Computed values

SiC in F-43m, #216, in tension along [211], other stresses relaxed / r2SCAN / dilatation at 15% applied strain in tension: 12.1 % / dilatation at 17.5% applied strain in tension: 14.4 % / dilatation at 18.8% applied strain in tension: 15.6 % / dilatation at 20% applied strain in tension: 16.9 %
AlAs in F-43m, #216, under a constant hydrostatic pressure of 8 GPa, in tension along [100], other stresses relaxed, stress and strain counted from the hydrostatic state / r2SCAN / dilatation at 15% applied strain in tension: 4.7 % / dilatation at 17.5% applied strain in tension: 5.8 % / dilatation at 20% applied strain in tension: 6.9 %
RuSi in Pm-3m, #221, in uniaxial strain normal to (110), lateral lattice held / r2SCAN / dilatation at 1.2% applied strain in tension: 1.2 % / dilatation at 3% applied strain in tension: 3.0 % / dilatation at 6% applied strain in tension: 6.0 %